Simulation summary

Q: What does LDA on r²SCAN+rVV10 geometries give for a vacuum-separated ZrO<sub>2</sub> (111) slab containing 5 cation layers and constructed from the monoclinic structure (space group P21/c) (49 Å² surface cell with 4 O chemisorbed on each side of the slab in a peroxide configuration) (remark: not checked against measurements)?
A: The surface energy (mean of both faces, relative to the crystal and free O2 at 0 K) is 1.53 J/m2, the energy relative to the bulk monoclinic (P21/c) phase and free O2 at 0 K is 473.2 meV per cation, the energy change from the bare film (per O added as a peroxide, taking up O2, negative if favorable) is 0.012 eV and the magnitude of the difference between its faces' vacuum levels is 0.00 eV.